Calculated properties

| Formula | Symmetry | Case | Method | Remark | Result |
|---|---|---|---|---|---|
| CaPdGaGe | R3m | - | AM05 | - | theoretical band gap E_g 0.0 eV |
| orthorhombic potassium lead iodide K2PbI4 | Imma | - | PET-OMat-S (machine-learned potential) | without LO-TO splitting | highest optical phonon frequency at Γ 150 1/cm |
| monoclinic Al6Te7Se | Pm | - | vdW-DF-cx | doubtful: the average over energy may be far from the value at the Fermi level itself, and can even change the other way | DOS within ~0.4 eV of E_F 0.189 states/eV per atom |
| orthorhombic gallium aluminum phosphide Ga5Al3P8 | Amm2 | uniaxial [001] strain of -3% | DFT-PBEsol | - | mean atomic volume 20 Å^3/atom |
| trigonal Hg4Cd2S3Se3 | P3m1 | - | DFT-HSE06 | - | mean atomic volume 28 Å^3/atom |
| tetragonal cadmium lead selenide CdPb4Se5 | I4/mmm | using the CdSn4Se5 cell parameters | PET-OMat-S (machine-learned potential) | - | K_0 57 GPa |
| tetragonal barium lanthanum titanium oxide BaLaTi2O5 | P4/mmm | - | vdW-DF3-opt2 | - | DOS within ~0.2 eV of E_F 0.383 states/eV per atom |
| tetragonal uranium molybdenum carbide UMo4C4 | I4/m | - | DFT-r2SCAN | - | ΔH_f -0.3 eV atom⁻¹ |